DFT results

Ge2SbSe6Tl [P1] by r²SCAN+rVV10 (remark: without LO-TO splitting) → top zone-centre optical mode 303 cm-1